Calculated properties

MgHgSeS in R3m, No. 160
functional: r2SCAN
formation energy: -0.89 eV/atom

skutterudite Co2Ge3S3 in R-3, No. 148
functional: r2SCAN
formation energy: -0.41 eV/atom

In3GaSb4 in P-43m, (100) surface
functional: RPBE
remark: on (100), C nearest to In, O to In and Sb
energy of CO2's fragments side by side in RPBE: 1.65 eV

Bi16Sn15MoO56 in P-1, No. 2
functional: r2SCAN
remark: the magnetic order is undecided
magnetic moment: 0.02 μB/atom

La3O3Se in R-3
functional: r2SCAN+rVV10
bulk modulus: 87 GPa

V2FeB2 in P4/mbm, transition: Néel
functional: r2SCAN linear response
Curie-Weiss temperature by linear response: -112 K
magnon bandwidth by linear response: 175 meV

Zr3TiSn4O12 in Pm
functional: r2SCAN
formation energy: -2.60 eV/atom

Ge2AsTe6 in C2/c, No. 15, N at an interstitial site
functional: r2SCAN+rVV10
binding energy of one added N atom: -1.43 eV
volume that one added N atom takes up: 15.5 Å³
change of the cell's net moment with one N atom added: 0.00 μB